First-principles data

scalar-relativistic Hartree-Fock gives a single gas-phase pair of neutral He and Cu atoms (lowest electronic state found, relative to the separated-atom limit) (remark: not checked against measurements) an interaction potential at an internuclear distance of 0.6 Å of 70.57 eV, an interaction potential at an internuclear distance of 0.7 Å of 42.39 eV, an interaction potential at an internuclear distance of 0.8 Å of 25.74 eV, an interaction potential at an internuclear distance of 0.9 Å of 15.74 eV, an interaction potential at an internuclear distance of 1 Å of 9.766 eV and an interaction potential at an internuclear distance of 1.1 Å of 6.212 eV.